First-principles data

HfWTa₃C₅ (No. 44)
functional: WC
density of states within about 0.2 eV of the Fermi level: 0.330 states/eV per atom

ordered PdSi₀.₂₅Ge₀.₇₅ (No. 6)
functional: GGA-PBEsol
density of states within about 0.2 eV of the Fermi level: 0.245 states/eV per atom

AlCu₃Pd₃Fe (No. 115)
functional: GGA-PBE
density of states within about 0.2 eV of the Fermi level: 0.585 states/eV per atom
spin polarisation near the Fermi level: -59.93 %
largest spin moment on one atom: 3.020 μB

LiAl (P4/mmm)
functional: revPBE
density of states within about 0.2 eV of the Fermi level: 0.279 states/eV per atom
mean Fermi velocity: 10.76 10⁵ m/s

Ti₂TaHfSi₄ (No. 47)
functional: MS2
density of states within about 0.2 eV of the Fermi level: 0.529 states/eV per atom

Sn₃CdS₄ (No. 99), external pressure of 6 GPa
functional: DFT-LDA
density of states within about 0.2 eV of the Fermi level: 0.262 states/eV per atom

MoTiS₅ (No. 6), constrained to the HfMoS₅ lattice
functional: GGA-PBE
remark: doubtful
density of states within about 0.2 eV of the Fermi level: 0.398 states/eV per atom

HfTeSe (No. 156)
functional: DFT-LDA
density of states within about 0.2 eV of the Fermi level: 0.216 states/eV per atom
mean Fermi velocity: 3.972 10⁵ m/s

S (No. 221), uniaxial strain ε = +0.5% along [111]
functional: vdW-DF-C09
density of states within about 0.2 eV of the Fermi level: 0.458 states/eV per atom
mean Fermi velocity: 14.83 10⁵ m/s

AuCu3-type In₃Y
functional: GGA-PBE
density of states within about 0.2 eV of the Fermi level: 0.444 states/eV per atom
mean Fermi velocity: 7.120 10⁵ m/s

Sc2PCl3 (P4/mmm), +3% uniaxial strain along [110], other dimensions held
functional: PW91
density of states within about 0.2 eV of the Fermi level: 0.375 states/eV per atom
energy relative to the unstrained cell: 7.335 meV/atom
uniaxial stress, positive in tension: 3.204 GPa

ordered Al₀.₇₅In₀.₂₅ (No. 139), ε_biax = -2% in the (001) plane
functional: RPBE
density of states within about 0.2 eV of the Fermi level: 0.446 states/eV per atom

Ti₂P₄S (No. 187)
functional: DFT-LDA
density of states within about 0.2 eV of the Fermi level: 0.677 states/eV per atom

TaBiBa₂O₆ (No. 123)
functional: DFT-LDA
density of states within about 0.2 eV of the Fermi level: 0.098 states/eV per atom

C16 Zr2Ni (I4/mcm), -1.6% biaxial strain in the (001) plane
functional: WC
density of states within about 0.2 eV of the Fermi level: 1.044 states/eV per atom

ordered Nb₀.₇₅Ta₀.₂₅N (No. 221)
functional: GGA-PBEsol
remark: doubtful
density of states within about 0.2 eV of the Fermi level: 0.412 states/eV per atom

Si₂C₃ (No. 160)
functional: rev-vdW-DF2
density of states within about 0.2 eV of the Fermi level: 0.130 states/eV per atom

HgAgH₃ (No. 221)
functional: GGA-PBE
density of states within about 0.2 eV of the Fermi level: 0.195 states/eV per atom

Si₄GeC₃ (No. 215), uniaxial [111] strain of +2%, laterally clamped
functional: DFT-LDA
remark: doubtful
density of states within about 0.2 eV of the Fermi level: 0.103 states/eV per atom

Bi₃AlIn₂ (No. 156), constrained to the In₂AlSb₃ lattice
functional: PBEsol+D3(BJ)
density of states within about 0.2 eV of the Fermi level: 0.044 states/eV per atom

PbCdSTe (P4/mmm)
functional: GGA-PBE
density of states within about 0.2 eV of the Fermi level: 0.148 states/eV per atom

TiOHCl (Pmm2)
functional: GGA-PBEsol
density of states within about 0.2 eV of the Fermi level: 0.420 states/eV per atom
mean Fermi velocity: 2.231 10⁵ m/s
spin polarisation near the Fermi level: -4.19 %
largest spin moment on one atom: 0.782 μB

rock-salt ZrN (Fm-3m)
functional: LAK
density of states within about 0.2 eV of the Fermi level: 0.313 states/eV per atom

SnVGe2 (P-4m2), on the lattice of SnSiGe2
functional: GGA-PBEsol
density of states within about 0.2 eV of the Fermi level: 0.731 states/eV per atom
mean Fermi velocity: 2.390 10⁵ m/s
spin polarisation near the Fermi level: 73.08 %
largest spin moment on one atom: 0.885 μB